Simulation summary

BCl₃(a) → BCl₂(a) + Cl(a) on the Mo(110) facet / r2SCAN+rVV10//rev-vdW-DF2 (remark: not checked against measurements) / energy change of the surface reaction, each species adsorbed on its own: -1.07 eV
the reaction cyclo[C(CC)CCHCCHCH]* → cyclo[C(CC)CCCCHCH]* + H* on Ru(10-11) / r2SCAN+rVV10//rev-vdW-DF2 (remark: not checked against measurements) / energy change of the surface reaction, each species adsorbed on its own: 0.23 eV